Simulation summary

[r²SCAN] mercury molybdenum oxide (HgMoO₄) in C2/c, no. 15, (111)-oriented surface: γ_surf = 0.3 J m⁻²
[r²SCAN] scandium magnesium carbide (Sc₃MgC₄) in Immm, no. 71, (100)-oriented surface: γ_surf = 1.6 J m⁻²